First-principles data

Ni2B6O11 [P3121], substrate: Ni(111); r²SCAN+U; strain at the best simple match to Ni(111) 0.0 %; strain at the best match to Ni(111) that keeps its symmetry 0.0 %; strain at the best simple match to Ni(111) that keeps its symmetry 0.0 %; smallest cell that fits Ni(111) within 2% 16 Å²